DFT results

scalar-relativistic MP2 predicts that the Zr–Os pair (neutral atoms, isolated) (lowest potential curve found, separated-atom asymptote set to zero) (remark: not checked against measurements; lacks spin-orbit coupling, which matters here) has an interatomic potential at 1.1 Å of 131.3 eV and an interatomic potential at 1.2 Å of 76.53 eV.
scalar-relativistic Hartree-Fock predicts that the O–Re pair (neutral atoms, isolated) (lowest potential curve found, separated-atom asymptote set to zero) (remark: not checked against measurements; lacks spin-orbit coupling, which matters here) has an interatomic potential at 1.4 Å of 2.886 eV and an interatomic potential at 1.5 Å of 0.307 eV.
scalar-relativistic r2SCAN predicts that the Cu–Bi pair (neutral atoms, isolated) (lowest potential curve found, separated-atom asymptote set to zero) (remark: not checked against measurements) has an interatomic potential at 0.8 Å of 519.7 eV, an interatomic potential at 0.9 Å of 321.7 eV and an interatomic potential at 1 Å of 201.5 eV.
scalar-relativistic MP2 predicts that the B–C pair (neutral atoms, isolated) (lowest potential curve found, separated-atom asymptote set to zero) (remark: not checked against measurements) has an interatomic potential at 0.6 Å of 59.06 eV, an interatomic potential at 0.7 Å of 36.02 eV, an interatomic potential at 0.9 Å of 9.660 eV, an interatomic potential at 1 Å of 3.287 eV, an interatomic potential at 1.1 Å of -0.681 eV and an interatomic potential at 1.2 Å of -2.680 eV.